First-principles data

DFT-r2SCAN predicts that Cs2Rb2BeAsP in R3m has a formation energy of -0.5 eV per atom.